{"compound": "Al2Ge2O7", "space_group": "C2/c", "system": "neutral Ge vacancy, Ge-rich", "method": "r²SCAN", "change in total magnetic moment [μ_B]": 0.0}
{"compound": "Cs₂WS₄ (cesium tetrathiotungstate)", "space_group": "Pnma", "system": "(101) facet, Cs termination above 2 S and S, from the bulk band edges", "method": "r2SCAN+rVV10", "ionization potential [eV]": 5.2}
{"compound": "Co3 O8 Te1", "space_group": "R3̄m", "method": "r2SCAN+U+rVV10", "density of states at the Fermi energy including spin-orbit interaction [per eV per atom]": 0.04}
{"compound": "(010)-oriented Ba2 F8 Sn1 surface", "space_group": "C2/m", "system": "2 F termination above Ba₂SnF₄", "method": "r²SCAN", "E_surf [J/m2]": 0.2}
{"compound": "211 MAX phase vanadium aluminium carbide", "system": "dilute Zn impurity", "method": "r²SCAN", "remark": "it replaces Al; with a chemical potential of -0.67 eV for the replaced atom", "solution enthalpy referenced to the pure solute element [eV]": -0.12}
{"compound": "Au3 P7 Sn1", "space_group": "P2₁/m", "system": "V_Sn, in the growth that favours it most", "method": "r2SCAN with HSE06 band edges", "remark": "further charges may be stable", "ΔE_f(q = 0) with the Fermi energy at the VBM [eV]": 3.23, "ΔE_f(q = -1) with the Fermi energy at the VBM [eV]": 3.25, "ΔE_f(q = -2) with the Fermi energy at the VBM [eV]": 3.32, "ΔE_f(q = -3) with the Fermi energy at the VBM [eV]": 3.49, "ΔE_f(q = -4) with the Fermi energy at the VBM [eV]": 3.88}
{"compound": "ordered Hf₀.₅Zr₀.₅O₂", "space_group": "Pc", "system": "Al_Zr–Y_Zr center, an ordered alloy", "method": "HSE06", "ε(2-/0) − E_v [eV]": 1.46, "E_c − ε(2-/0) [eV]": 4.13}
{"compound": "AgInSe1.792S0.208", "space_group": "I-42d", "system": "random alloy", "method": "HSE06", "calculated band gap [eV]": 1.0}
{"compound": "(001)-oriented Hf1 S1 Se2 surface", "space_group": "P2₁/m", "system": "2 Se termination above Hf, from the bulk band edges", "method": "r2SCAN+rVV10", "conduction band minimum below the vacuum level [eV]": 5.2}
{"compound": "O1 P1 Y1 Zn1", "space_group": "R3̄m", "system": "V_Zn⁰, Zn-rich", "method": "r²SCAN", "formation energy before relaxation [eV]": 2.06, "change in total magnetic moment [μ_B]": 0.0}
{"compound": "Al4 Ba1 S7", "space_group": "Pmn2₁", "system": "V_S, site 2a at 0 0.86 0.52", "method": "r2SCAN with HSE06 band edges", "remark": "further charges may be stable", "ε(0/2+) − E_v [eV]": 1.69, "E_c − ε(0/2+) [eV]": 2.47}
{"compound": "(001)-oriented ordered In₀.₇₅Ga₀.₂₅Sb surface", "space_group": "I4̄2m", "system": "half a plane of In termination above 2 Sb, from the bulk band edges", "method": "HSE06", "conduction band minimum below the vacuum level [eV]": 4.1}
{"compound": "H2 I1 La1", "space_group": "R3̄m", "method": "r2SCAN+rVV10", "energy of exfoliation [meV/Å²]": 14.8, "energy cost per atom of exfoliating a layer [meV per atom]": 27, "depth of the monolayer valence band maximum below the vacuum level [eV]": 6.34}
{"compound": "Ba3Mo2O7", "space_group": "I4/mmm", "system": "(100) surface, ending in Ba3Mo2O7 over Ba3Mo2O7", "method": "r2SCAN+U", "local magnetic moment of the topmost Mo atoms [μ_B]": 1.01}
{"compound": "O3 Sr2 Zn1", "space_group": "Pnma", "system": "Oᵢ", "method": "HSE06", "ε(0/1+) − E_v [eV]": 0.29, "E_c − ε(0/1+) [eV]": 4.01, "ε(2-/0) − E_v [eV]": 2.82, "E_c − ε(2-/0) [eV]": 1.48}
{"compound": "ilmenite NiTiO3", "space_group": "R-3", "system": "(0001) surface, ending in Ni over 3 O, from the bulk band edges", "method": "r2SCAN+U", "conduction band minimum below the vacuum level [eV]": 2.4}